Computed values

- a-HfO2 with 6.7 F/nm², reaction F* + HfCp(NMe2)3 → NMe2* + Hf(C5H5)F(NMe2)2 (HfCp(NMe2)3 = (cyclopentadienyl)tris(dimethylamido)hafnium), 1.19 nm² periodic slab, gas held at 10 Pa: transition-state theory on optB88-vdW//r2SCAN+rVV10 (remark: not checked against measurements; one patch of a glass that a learned potential made; the slab has a lower form) Arrhenius activation energy for desorption of the gaseous product at 250 °C 1.41 eV, base-10 logarithm of the product desorption rate constant in s⁻¹ at 250 °C 6.7